First-principles data

Compound; Symmetry; Case; Method; Remark; Substitutional energy [eV]
Sc2Ir6B; Fm-3m; Nb substituting for Sc, 1 in 8; PET-OMAD-S (machine-learned potential); -; 0.21
MgLa3Bi5 intermetallic; P6_3/mcm; Pb on the Bi site (Pb(Bi)) (8-fold site), 1 of 20 replaced; r2SCAN+rVV10; -; 0.46
In7GaSe4S4; P3m1; Sb substituting for S (site 2 of 4), 1 in 12; r2SCAN+D3(BJ); -; 2.51
chalcopyrite AgAlS2; I-42d; Rh substituting for Al, 1 in 8; PET-OMat-S+D3(BJ) (machine-learned potential); -; 3.76
La3NiAl5 intermetallic; P31m; Si on the Al site (Si(Al)) (9-fold site), 1 of 15 replaced; SevenNet-l3i5 (machine-learned potential); -; -0.71
lead cadmium tin telluride (Pb4Cd2SnTe7); Cm; Ga on the Pb site (Ga(Pb)) (site 2 of 4), 1 of 12 replaced; MACE-MPA-0 (machine-learned potential); -; 0.59
PtAgCuAl9 intermetallic; P4mm; Ga on the Al site (Ga(Al)) (site 9 of 9), 1 of 36 replaced; DFT (r2SCAN); -; 0.12
PtTe; R-3m; Cl substituting for Te, 1 in 14; PET-MAD-S 1.6 (machine-learned potential); doubtful: it includes the strain energy of another functional's geometry; 0.31
potassium lithium bismuth oxide (KLi6BiO6); R-3m; Sn on the Bi site (Sn(Bi)), 1 of 4 replaced; DFT (PBEsol); -; -0.42
MgCd5S2Te4; P3m1; Sb on the Te site (Sb(Te)) (site 3 of 4), 1 of 12 replaced; DFT (LDA); doubtful: it includes the strain energy of another functional's geometry; 1.38
calcium zirconium titanium oxide (CaZrTi2O7); C2; N on the O site (N(O)) (site 3 of 4), 1 of 21 replaced; DFT (r2SCAN); -; 5.43
Pd3CuGa2; P4/mmm; Au substituting for Cu, 1 in 4; OFR2; doubtful: it includes the strain energy of another functional's geometry; 0.21
Mg3Y3CuZnAl; P-6; Sc on the Y site (Sc(Y)), 1 of 9 replaced; hybrid DFT (HSE06); doubtful: it includes the strain energy of another functional's geometry; 0.34
PdZn7 intermetallic; Fm-3m; In on the Zn site (In(Zn)) (next to 12 Zn), 1 of 28 replaced; hybrid DFT (HSE06); doubtful; 0.80
indium aluminum arsenide (InAl2As3); Pmn2_1; Pb on the In site (Pb(In)), 1 of 4 replaced; SevenNet-l3i5 (machine-learned potential); -; 0.76
barium strontium titanium oxide (BaSr3Ti4O12); P4/mmm; Ca on the Sr site (Ca(Sr)) (site 1 of 2), 1 of 6 replaced; r2SCAN+rVV10; -; 0.47
La5Ir2Sn intermetallic; Fmmm; Pb on the Sn site (Pb(Sn)), 1 of 4 replaced; hybrid DFT (HSE06); -; 0.25
SnGe5; P21; In substituting for Ge (site 5 of 5), 1 in 20; DFT (PBEsol); -; 0.50
vanadium iridium cobalt germanide (V2IrCoGe2); Pm; Nb on the vanadium site (Nb(V)) (site 2 of 8), 1 of 16 replaced; DFT (r2SCAN); -; -0.19
Bi2Te3-type In2Te3; R-3m; Sc substituting for In, 1 in 14; rVV10; -; -1.99
Sr2Ca6Ir intermetallic; Fm-3m; Pt on the Ir site (Pt(Ir)), 1 of 4 replaced; TM; doubtful: it includes the strain energy of another functional's geometry; -1.22
yttrium zirconium oxide (Y4Zr3O12); P-1; Hf on the Zr site (Hf(Zr)) (site 2 of 2), 1 of 6 replaced; DFT (r2SCAN); doubtful: two programs disagree under PBEsol; -0.15
ordered Si0.5Sn0.5; P1; As on the Sn site (As(Sn)) (next to 2 Si and 2 Sn), 1 of 16 replaced; optB88-vdW; doubtful: it includes the strain energy of another functional's geometry; 0.00
ordered CdSe0.125Te0.875; P3m1; Bi on the Te site (Bi(Te)) (site 1 of 7), 1 of 21 replaced; r2SCAN+D4; -; 2.14
Nb3Ir intermetallic; Pm-3n; Cu on the Nb site (Cu(Nb)), 1 of 24 replaced; PET-MAD-S 1.6 (machine-learned potential); -; 1.05
chalcopyrite zinc tin phosphide; I-42d; Hf on the Sn site (Hf(Sn)), 1 of 8 replaced; rSCAN; doubtful: it includes the strain energy of another functional's geometry; -1.04
NaCl-type neptunium nitride; -; Y on the Np site (Y(Np)), 1 of 16 replaced; MACE-MPA-0 (machine-learned potential); -; -0.93
niobium molybdenum chromium nitride (NbMo2CrN4); P3m1; O on the N site (O(N)) (next to 6 Mo), 1 of 16 replaced; DFT (PBEsol); -; -0.40
iron germanide (Fe13Ge3); Pm-3m; Mo on the Ge site (Mo(Ge)), 1 of 6 replaced; DFT (PBEsol); -; 0.63
copper gallium phosphide (Cu4GaP10); R3m; Li on the Cu site (Li(Cu)) (6-fold site), 1 of 8 replaced; DFT (PBEsol); -; -0.47
U2Ni2In; P4/mbm; Al substituting for In, 1 in 6; SevenNet-0 (machine-learned potential); doubtful: it relaxed to a cell whose proportions differ from the given one's by over 8%; -0.26
iridium gold telluride (Ir2AuTe4); Fd-3m; Br on the Te site (Br(Te)), 1 of 32 replaced; BEEF-vdW; doubtful: it includes the strain energy of another functional's geometry; 0.34